Computed values

Crystal & Space group & Case & Functional & Remark & Result & measured \\
\hline
ordered BaZr0.5Hf0.5O3 & P4/mmm & - & PBEsol & - & computed bandgap 3.23 eV & - \\
AgCuAl2 & P-6m2 & - & BLYP & - & N(E) within ~0.2 eV of E_F 0.253 states/eV per atom & - \\
In2GeGa2Te5 & R3m & under biaxial strain of -0.5% in the (0001) plane & PBEsol & doubtful & ΔE vs. the undeformed cell 0.362 meV atom⁻¹ & - \\
LuScInN3 & Imm2 & - & PBEsol & - & m_e* 0.38 m0 & - \\
WSe2 & P42/mnm & - & WC & - & computed bandgap 0.00 eV & WSe2 (phase not stated): band gap = 1.2 eV (indirect, bulk, p-type) \\
BiAl3O6 & Pm & - & PBE & - & mean Bi-site bond distance (CN = 5) 2.387 Å & - \\
ZrTaCo6Al4 & Pmm2 & - & rev-vdW-DF2 & - & N(E) within ~0.4 eV of E_F 0.593 states/eV per atom; spin polarisation in the vicinity of the Fermi level 14.35 %; highest spin magnetic moment among all atomic sites 0.534 Bohr magnetons & - \\
CaCdF4 & P4/mmm & under biaxial strain of -0.8% in the (100) plane & revPBE & - & m_e* 0.53 m0 & - \\
MgCd2SnO4 & Amm2 & - & LAK & - & reciprocal of the direction-averaged inverse hole effective mass 0.674 m0 & - \\
InGaAlP3 & Cm & at 2 GPa & GFN1-xTB (tight binding) & - & volume 22.5 Å3/atom & - \\
ordered GeS0.25Se0.25Te0.5 & - & 2D form & HSE06@PBE & - & CBM depth below vacuum 3.44 eV & - \\
ordered In0.6Ga0.4P0.4As0.6 & R3m & under biaxial strain of -0.5% in the (0001) plane & WC & - & ΔE vs. the undeformed cell 0.557 meV atom⁻¹; mean in-plane normal stress in the tension-positive convention -0.682 GPa & - \\